formula	symmetry	method	net spin moment [Bohr magnetons per atom]
Li10Sc3TeBr17	P2/m, monoclinic	DFT-r2SCAN	0.00
Cu3Te2Se	Pmm2, orthorhombic	r2SCAN+rVV10	0.00